Calculated properties

* TS for inward diffusion of B into the stepped Ir(211) surface, boron coverage 1.4 nm⁻², connecting the most favorable sites at most 2.15 Å and 2.15–4.3 Å beneath the surface: rev-vdW-DF2 smaller of the two boron normal-mode frequencies transverse to the reaction path with the host immobilized 455 cm-1, higher frequency of the two B modes orthogonal to the reaction coordinate in a rigid host 803 cm-1
* a-InGaZnO (In:Ga:Zn = 1:1:2), O atom (bonded to 1 In, 1 Ga and 1 Zn; 3.13 Å from the defect) at an O vacancy holding one H (charge +1; as H on metal; the missing O was bonded to 1 Ga and 2 Zn; nearest metals Ga at 1.9 Å, Zn at 1.9 Å, Zn at 2.5 Å, Ga at 3.3 Å and Zn at 3.4 Å): LAK on r2SCAN geometries (remark: such values missed their lab check; a learned potential made the glass) ¹⁷O QCC (C_Q) 5.01 MHz
* Si$_{0.5}$Ge$_{0.5}$(100) with the buckled-dimer p(2×2) reconstruction, originally bare, with an adsorbed Br density of 9.8 atoms nm⁻², surface unit cell of 1.23 nm²: r2SCAN+rVV10 (remark: a rebuilt layer, which a real surface needn't reach; one random arrangement of the alloy) average Bader charge, before surface modification, on surface Si atoms that receive 1 added Br 0.06 e, mean Bader charge of surface Si bonded to 1 added Br, after modification 0.65 e
* HI adsorbed on Al/Ir-terminated IrAl(110) precovered with 4.9 I per nm², 1.02 nm² cell: rev-vdW-DF2 (remark: this method missed its lab check on clean surfaces) ΔE$_{ads}$ (negative for stable adsorption) -0.55 eV, coverage-induced change in adsorption energy from the clean surface (positive if weaker) 0.07 eV
* wurtzite AlN (P63mc), Li on Al's site next to Mg on Al's site, charge 0, spin 3/2, about Cs symmetry, nucleus: Al with 4 N at 1.86 to 1.89 Å, 1.86 Å from the atom with the most spin, mean of 2 alike: r2SCAN on HSE06 geometries ²⁷Al quadrupolar coupling constant 2.05 MHz, net spin within the atom's Voronoi cell -0.002 electrons
* Cu self-diffusion along the coincidence interface of Cu(111) with O-terminated α-Al2O3(0001), periodic interface cell with 13:4 surface cells, 13.9° between the lattices, Al$_{2}$O$_{3}$ strain -4.2% × -4.2%: RPBE (remark: the same calculation in r2SCAN missed its lab check; an idealized interface; may depend on the cell's width; not relaxed in its magnetic state) Q along [-101] (formation + migration) 0.92 eV, Q along [1-21] (formation + migration) 0.92 eV, activation energy in the easiest direction minus the bulk value -0.77 eV
* SiH$_{2}$Cl$_{2}$(ads) → SiH$_{2}$Cl(ads) + Cl(ads) on Si-terminated NbSi$_{2}$(10-12) at an Cl precoverage of 9.1 nm⁻², 1.53 nm² surface supercell: harmonic transition-state theory on r2SCAN+rVV10//rev-vdW-DF2 (remark: the same calculation in rev-vdW-DF2 missed its lab check on clean surfaces' barriers; the layer has a lower arrangement that the search missed; the surface itself rearranges; counts from the reactant's rearranged layer; the top may be too high, as its layer is in a higher form than the reactant's; the search may have missed a lower arrangement of the layer; may include a further rebuilding of the surface; any barrier to entering the layer is left out; only an estimate, as no saddle converged) log10 of the reactive sticking probability at 300 °C, assuming no blocking by the layer -19.4
* polar o-phase Hf$_{0.5}$Zr$_{0.5}$O$_{2}$ (Pca2_1) doped with Sr on 3.12% of cation sites, with 1.56% of the O sites vacant for charge compensation and a further 1.56% vacant uncompensated, stress-free, one SQS (Zr$_{16}$Hf$_{15}$SrO$_{62}$), homogeneous switching, polar layers become spacers and spacers become polar: r2SCAN (remark: not checked against measurements) switching barrier E$_{b}$ 50.9 meV per formula unit, relative energy of the reversed state (initial state = 0, dopants not redistributed) 21.7 meV per formula unit, P$_{sp}$ (half the switching charge along c) 46.0 μC/cm²
* an intermediate of the gas-phase ligand exchange Rh(CH2CHCH2)3 + TiCl4 → Rh(CH2CHCH2)2Cl + Ti(CH2CHCH2)Cl3, singlet, with both the old and the new bonds: ωB97M-V//ωB97X-D3(BJ) (remark: not checked against measurements) relative enthalpy at 298 K (vs. separated reactants) -7.7 kJ/mol
* hydroxylated monoclinic HfO2(001), with 7.6 bridging OH per nm², band of the O-H stretch of OH bonded to two Hf (4 modes per cell), 1.1 nm² cell: HSE06-D3(BJ) (remark: not checked against measurements) per-cell infrared absorption intensity for light polarized normal to the surface 54 km/mol
* single manganese adatom at a close-packed step of Pt(100): transition-state theory on r2SCAN+rVV10 (remark: this method missed its lab check on barriers) terrace diffusion hop rate per path at 25 °C 0.0041 s⁻¹, terrace diffusion hop rate per path at 100 °C 4.2 s⁻¹, terrace diffusion hop rate per path at 250 °C 11000 s⁻¹, terrace diffusion hop rate per path at 400 °C 920000 s⁻¹
* gas-phase dissociative ionization e⁻ + Si(iBu)Cl3 → SiCl3 + iBu⁺ (rearranged) + 2 e⁻: CCSD(T)//ωB97X-D3(BJ) (remark: not checked against measurements) 0 K thermochemical threshold energy 10.53 eV